DFT results

Compound	Space group	Theory	Enthalpy of formation [eV per atom]
trigonal Hf₂SeS₃	P3m1	LDA	-1.54